Simulation summary

Compound	Case	Theory	Remark	Result
m-hafnium(IV) oxide	rhenium substitutional on hafnium, total spin moment of 3 μB in the -2 charge state and 2 μB in the -3 charge state, with a metastable structure in the -3 charge state	r2SCAN	one charge is never the lowest (negative U); the spin is unsure; one charge would lose its carrier to a band; this method missed its lab check	transition level above valence band (-2/-3) 4.65 eV; transition level below conduction band (-2/-3) -0.07 eV
4H-carborundum	zinc substitutional on carbon, substitutional site 2b, coordination number 4 with Si ligands, mean bond length at the site 1.88 Å	r2SCAN with HSE06 band edges	the host's gap may be too narrow	transition level above valence band (+2/+1) 1.00 eV; transition level below conduction band (+2/+1) 2.14 eV; transition level above valence band (+1/0) 1.72 eV; transition level below conduction band (+1/0) 1.41 eV; transition level above valence band (0/-1) 2.37 eV; transition level below conduction band (0/-1) 0.76 eV